Calculated properties

amorphous In-Ga-Zn oxide (In:Ga:Zn = 1:2:1), O atom (neighbours Ga at 1.75 Å (which has 3 O), Zn at 1.98 Å (4 O), In at 2.25 Å (6 O); 3.41 Å from the defect) at an O vacancy (charge +2; the missing O was bonded to 2 In and 1 Ga; nearest metals Ga at 2.4 Å, In at 2.4 Å, In at 2.4 Å, Zn at 3.0 Å and In at 3.6 Å), 1 eV broadening, energy scale calibrated to ZnO's measured peak | LAK with a full core hole on r2SCAN geometries (remark: not checked against measurements; a learned potential made the glass) | peak cross-section of the O K-edge absorption (1st of 4 peaks): 0.53 Mb | peak cross-section of the O K-edge absorption (2nd of 4 peaks): 1.02 Mb | peak cross-section of the O K-edge absorption (3rd of 4 peaks): 0.72 Mb | peak cross-section of the O K-edge absorption (4th of 4 peaks): 0.35 Mb
pristine ruthenium (0001) surface, one impact of a neutral 50 eV Ar atom, normal incidence, aim line 1.49 Å off one topmost Ru and 1.54 Å off a second topmost Ru, 0 K, frame of greatest force on the projectile | PBEsol on r2SCAN geometries (remark: not checked against measurements; one trajectory, not a mean) | potential energy (relative to the slab at rest and the projectile far away): 20.11 eV